Computed values

Q: What does DFT-r2SCAN give for Cr$_{3}$N in C222$_{1}$, #20?
A: The number of 3d electrons per chromium atom in filled states is 4.9, the chromium 3d band centre (filled states only, Fermi level at zero) is -2.23 eV, the number of 2p electrons per nitrogen atom in filled states is 4.2 and the nitrogen 2p band centre (filled states only, Fermi level at zero) is -6.20 eV.